At the PBEsol on r2SCAN+rVV10 geometries level, GdAlO3 perovskite (Pnma phase, no external stress, a ≤ b ≤ c in pseudocubic notation) (remark: not checked against measurements) shows an average gadolinium Born charge along a of 3.85 e, a ⟨Z*_bb⟩ of Gd of 4.09 e, an average dynamical effective charge of gadolinium in the c direction of 4.09 e, an average aluminum Born charge along a of 2.95 e, a ⟨Z*_bb⟩ of Al of 2.92 e and an average dynamical effective charge of aluminum in the c direction of 2.92 e.